[r2SCAN meta-GGA] In-Ga-Zn oxide (amorphous, 1:3:2 metal atomic ratio), O atom (bonded to 2 Ga and 1 Zn; 2.61 Å from the defect) at an O vacancy holding two H (charge +2; as one H on metal and a hydroxyl; the missing O was bonded to 1 In, 1 Ga and 2 Zn; nearest metals Ga at 1.7 Å, Zn at 2.1 Å, Zn at 2.3 Å, In at 2.8 Å and Ga at 3.5 Å) (remark: not checked against measurements; a learned potential made the glass; without the cell's charged background, about 0.2 eV higher per unit of positive charge; with the core hole its sign may differ): ΔEB(O 1s, initial state) with respect to the pristine-film O average = 0.12 eV, O 1s binding energy shift in the initial-state approximation, relative to the same atom without the defect = 0.35 eV
[CCSD(T)//ωB97X-D3(BJ)] gas-phase EI fragmentation SiHClI₂ + e⁻ → [SiClI₂]⁺ + H + 2e⁻ (remark: not checked against measurements): 0 K thermochemical threshold energy = 11.02 eV
[LAK on r2SCAN geometries] In-Ga-Zn oxide (amorphous, 2:1:1 metal atomic ratio), O atom (bonded to 2 In and 2 Ga; 3.49 Å from the defect) at interstitial H (charge +1; as a hydroxyl; nearest metals In at 2.7 Å, In at 2.7 Å, In at 2.8 Å, In at 3.2 Å and Ga at 3.4 Å) (remark: such values missed their lab check; a learned potential made the glass): NQCC C_Q for ¹⁷O = 3.13 MHz
[B2GP-PLYP-D3(BJ)//ωB97X-D3(BJ)] the gas-phase dissociative ionization e⁻ + MoCl4(OtBu) → MoCl3(OtBu)⁺ + Cl + 2 e⁻ (remark: not checked against measurements): 0 K thermochemical threshold energy = 10.09 eV